DFT results

compound & symmetry & functional & result \\
\hline
SbAs3 & Pmm2 & r²SCAN & plasma energy ħω_p 2.23 eV; rms Fermi velocity ⟨v_F²⟩^(1/2) 7.22 ×10⁵ m/s; resistivity–mean free path product (ρλ) 78.4 ×10⁻¹⁶ Ω m²; smallest intraband plasma frequency 1.46 eV; Drude plasma energy (maximum over directions) 3.16 eV; product of resistivity and electron mean free path along the most favourable axis 44.0 ×10⁻¹⁶ Ω m² \\
Mg4ZnGa2 & R-3m & r²SCAN & Im ε$_{inter}$ at ħω = 3 eV 15; Im ε$_{inter}$ at ħω = 5 eV 2.0 \\
BaPdPtSn & R3m & r²SCAN & atomic volume 26 Å³ per atom \\
monoclinic MgSi & P2$_1$/m & r²SCAN & Im ε$_{inter}$ at ħω = 0.5 eV 2.6; Im ε$_{inter}$ at ħω = 0.75 eV 3.8; Im ε$_{inter}$ at ħω = 1 eV 7.6; Im ε$_{inter}$ at ħω = 1.25 eV 12; Im ε$_{inter}$ at ħω = 1.5 eV 16; Im ε$_{inter}$ at ħω = 2 eV 18 \\
tetragonal Au$_2$Cu$_5$Rh & I4/mmm & r²SCAN & plasma energy ħω_p 4.19 eV; rms Fermi velocity ⟨v_F²⟩^(1/2) 6.09 ×10⁵ m/s; resistivity–mean free path product (ρλ) 19.2 ×10⁻¹⁶ Ω m²; smallest intraband plasma frequency 4.05 eV; Drude plasma energy (maximum over directions) 4.27 eV; product of resistivity and electron mean free path along the most favourable axis 18.6 ×10⁻¹⁶ Ω m² \\
monoclinic C$_5$H$_5$BO$_4$ & P2$_1$/c & HSE & calculated E$_g$ 3.5 eV \\
triclinic CoNi$_2$Se$_4$ & P-1 & r²SCAN & average Bader volume per Ni atom 11.3 Å³; average Bader volume per Co atom 10.7 Å³; average Bader volume per Se atom 21.2 Å³ \\
hexagonal In$_3$Rh$_2$La$_3$Ge & P-62m & r²SCAN & d$_{NN}$(In–Ge) 2.91 Å; d$_{NN}$(Rh–In) 2.91 Å; d$_{NN}$(La–Rh) 3.14 Å \\
monoclinic Sn$_2$GaSr & C2/c & r²SCAN & real relative permittivity (n² − k²) at 633 nm -2.5; imaginary part of the dielectric function at 633 nm 28 \\
HfNbO4 & Cmmm & r²SCAN & hole mass parallel to the c-axis 0.68 m_e; hole effective mass along the b axis 6.5 m_e; effective hole mass parallel to a 13 m_e \\
double perovskite RuCoLa$_2$O$_6$ & - & r2SCAN+U & formation energy -2.6 eV per atom \\
TeSe2 & R-3m & r2SCAN+rVV10 shifted to the HSE06 gap & ordinary refractive index at 589 nm 5.71; index of refraction along c at a wavelength of 589 nm 5.37 \\
trigonal BaSb$_2$O$_6$ & P-31m & GW (G0W0@r2SCAN) & calculated smallest direct gap 5.79 eV; renormalisation factor Z at the valence-band maximum 0.78; quasiparticle residue at the bottom of the conduction band 0.84; calculated band gap with SOC 5.66 eV; calculated minimum direct band gap with spin-orbit coupling 5.77 eV \\
monoclinic CrSbBr$_6$ & C2 & HSE & maximum absolute site-projected moment within Cr spheres 2.91 Bohr magnetons \\
tetragonal Mg$_4$Ca$_3$ & I4/mmm & r²SCAN & atomic volume 30 Å³ per atom \\
C9H7Br2NO2 & Cc & r2SCAN+SOC & SOC-induced valence-band spin splitting 0.00 meV; CB spin splitting 0.00 meV \\
LaAu3Ge & Cm & r²SCAN & DOS(E$_F$) 0.42 per eV per atom \\
La2IrPd3Al4 & P-4m2 & r²SCAN & atomic volume 19 Å³ per atom \\
tetragonal CrV$_5$Ge$_2$ & P-4m2 & r²SCAN & bulk elastic modulus 174 GPa \\
orthorhombic Sn$_2$LaS$_4$ & Cmcm & r2SCAN+rVV10 & EFG tensor eigenvalue V$_{zz}$ for La 12.2 ×10²¹ V/m²; La-site field-gradient asymmetry parameter 0.94; absolute value of the nuclear quadrupole coupling constant of lanthanum 60.8 MHz; frequency of the uppermost La NQR line 11.8 MHz; EFG tensor eigenvalue V$_{zz}$ for Sn -4.57 ×10²¹ V/m²; Sn-site field-gradient asymmetry parameter 0.42 \\
Ag2Te & P-3m1 & r2SCAN+rVV10 & EFG tensor eigenvalue V$_{zz}$ for Te 9.74 ×10²¹ V/m²; Te-site field-gradient asymmetry parameter 0.01 \\
monoclinic V$_2$MgI$_6$ & C2/m & r2SCAN+U+rVV10 & maximum spin moment within an atomic sphere 2.71 Bohr magnetons \\
orthorhombic Al$_3$GaSc$_2$ & Pmm2 & r²SCAN & average Bader volume per Sc atom 12.2 Å³; average Bader volume per Ga atom 26.2 Å³; average Bader volume per Al atom 19.1 Å³ \\
tetragonal In$_4$CuPd & I422 & r²SCAN & Pd 4d electron count per atom (filled states) 9.3; E$_F$-referenced center of mass of the occupied Pd 4d partial DOS -3.56 eV; Cu 3d electron count per atom (filled states) 9.7; E$_F$-referenced center of mass of the occupied Cu 3d partial DOS -3.27 eV; In 5s electron count per atom (filled states) 1.2; E$_F$-referenced center of mass of the occupied In 5s partial DOS -5.10 eV \\